Compound  System  Theory  Remark  CBM depth below vacuum [eV]
HfSeO  freestanding sheet, biaxial strain ε_∥ = +0.5%  HSE06@PBE  doubtful  1.92
WMoS2Se2  sheet, +1.6% biaxial strain in its plane  r²SCAN+rVV10  doubtful  4.08
Cd2AsI  freestanding sheet, constrained to the Cd2AsBr lattice  rSCAN  -  3.73
GeSb2S4  freestanding sheet  PBE+D2  doubtful  5.90
tin monoxide  freestanding sheet  GGA-PBEsol  -  2.52
NbOBrI  sheet, -0.75% biaxial strain in its plane  GGA-PBE  -  4.60
Al2TeSe  freestanding sheet  HSE  doubtful  3.42
ZrSSe  freestanding sheet, biaxial strain ε_∥ = -0.8%  GGA-PBEsol  -  5.22
Zr3Se4S2  sheet  HSE06@PBE  -  4.74
InSbSe2Te  freestanding sheet  r²SCAN+rVV10  doubtful  5.04
Sc2BiSbSe4Te2  sheet, -2% biaxial strain in its plane  r²SCAN  doubtful  3.16
Cr2I2ClBr3  freestanding sheet  SCAN  doubtful  4.76